Computed values

1. CF4 adsorbed on α-cristobalite SiO2(101) with 4.9 F per nm², coverage 0.61 per nm², intact: r2SCAN+rVV10 closest nonbonded contact between adsorbate F and surface Si 3.32 Å, largest Δd(C-F) on adsorption 0.010 Å